When rhombohedral ZrZnI$_6$ [R3] (+3% shear strain between [11-20] and [1-100]) is calculated with PBE+D3(BJ), the calculated band gap is 1.35 eV.
We ran PBEsol on rhombohedral CdHgTe$_2$ [R3m] and found that its elastic constant C44 is 12.15 GPa, its Poisson's ratio (Hill average) is 0.348, its longitudinal speed of sound in a polycrystal is 2.964 km/s, its transverse speed of sound in a polycrystal is 1.430 km/s and its elastic Debye temperature is 147.2 K.
We ran PBEsol on Ag5InAsO6 [P312] and found that its lattice constant a is 5.565 Å, its lattice constant c is 6.383 Å, its density is 8.002 g/cm³, its mean distance to the nearest neighbour is 2.052 Å, its shortest distance from In to its first shell of neighbours is 2.181 Å and its longest distance from In to its first shell of neighbours is 2.181 Å.
When monoclinic ReTaNb$_2$ [P2/m] is calculated with BLYP, the calculated band gap is 0.00 eV.
We ran LDA on δ-tantalum nitride and found that its density of states within about 0.2 eV of the Fermi level is 0.370 states/eV per atom and its mean Fermi velocity is 10.31 10⁵ m/s.
When a freestanding sheet of chromium oxybromide (CrOBr) (-1.5% biaxial strain in its plane) is calculated with PBEsol, the hole mass (harmonic mean over directions) is 0.525 m_e, the largest spin moment on one atom is 2.362 μB, the energy relative to the unstrained cell is 5.373 meV/atom and the mean in-plane stress, positive in tension is -2.850 N/m.
When rhombohedral GaInSeTe [R3m] is calculated with r2SCAN+D3(BJ), the lattice constant a is 4.047 Å, the lattice constant c is 25.32 Å, the density is 5.427 g/cm³ and the mean distance to the nearest neighbour is 2.632 Å.
When Ba2TiTe4 [I4/mmm] (on the lattice of Ba2ZrTe4) is calculated with PBEsol, the mean distance to the nearest neighbour is 2.963 Å and the mean distance from the Ti site to its 6 nearest neighbours is 2.774 Å.
When Ag2MnSiO4 [P-3m1] (+3% biaxial strain in the (0001) plane) is calculated with PBE+D3(BJ), the strain normal to the (0001) plane is -1.454 %.
When orthorhombic Fe$_3$Ba$_2$KO$_6$ [Fmmm] is calculated with r2SCAN, the magnetic moment is 0.00 μB/atom.
When CdSnSiGeO7 [P1] (+1% biaxial strain in the (001) plane) is calculated with PBE, the calculated band gap is 2.01 eV.
We ran PBE on trigonal BiCs$_3$SbBr$_9$ [P3m1] (-2.4% uniaxial strain along [1-100]) and found that its lattice constant a is 8.055 Å, its lattice constant c is 10.08 Å, its density is 4.182 g/cm³, its mean distance to the nearest neighbour is 3.056 Å, its shortest distance from Bi to its first shell of neighbours is 2.774 Å and its longest distance from Bi to its first shell of neighbours is 2.998 Å.
When orthorhombic VWNb$_2$O$_8$ [Pmmm] is calculated with PBE, the density of states within about 0.4 eV of the Fermi level is 0.471 states/eV per atom, the spin polarisation near the Fermi level is 30.06 % and the largest spin moment on one atom is 1.444 μB.
We ran PBEsol on cubic CdAg$_2$Sc [Fm$\bar{3}$m] and found that its lattice constant a is 6.650 Å, its density is 8.428 g/cm³ and its mean distance to the nearest neighbour is 2.879 Å.
When orthorhombic B$_2$Al$_2$P$_3$As [Amm2] is calculated with PBEsol, the density is 3.107 g/cm³, the mean distance to the nearest neighbour is 2.124 Å, the lattice constant a is 3.527 Å, the lattice constant b is 7.001 Å, the lattice constant c is 10.54 Å and the mean distance from the B site to its 4 nearest neighbours is 2.071 Å.
When AgAu2 [Cmmm] is calculated with SevenNet-l3i5 (machine-learned potential), the formation energy is 0.01 eV/atom.